DFT results

DFT-r2SCAN predicts that cubic SrMg (space group Pm-3m, no. 221) has an average on-site IFC (Sr) of 42 N/m and an average on-site IFC (Mg) of 28 N/m.